Computed values

noncrystalline SiO2 surface with 4.1 OH per 100 Å², etch step (*O)3SiF + HCOOH(g) → (*O)2SiF(OCHO) + *OH (HCOOH breaking the Si-O back bond), site: Si, initial bonds: F 1.59 Å, O 1.60 Å, O 1.61 Å, O 1.63 Å, bond broken: 1.63 Å, cell area: 1.45 nm²
functional: r2SCAN+rVV10
remark: this method missed its lab check on barriers; one patch of a glass that a learned potential made; one site of one small amorphous model; the reference surface relaxed to a lower form; the surface is metastable, as it has a lower form
E(TS) − E(adsorbed reactants): 1.15 eV
barrier height relative to the separated reactants: 0.31 eV
back-reaction barrier: 1.21 eV

Si(100)-(2×1), with one H on each dimer atom, reaction Si-H* + MoOCl4 → Si-Cl* + MoHOCl3, 1.18 nm² cell
functional: optB88-vdW//r2SCAN+rVV10
remark: r2SCAN+rVV10 missed its lab check on barriers; an electron probably moves on adsorption
ETS − EIS, with the adsorbed state as initial state (IS): 0.89 eV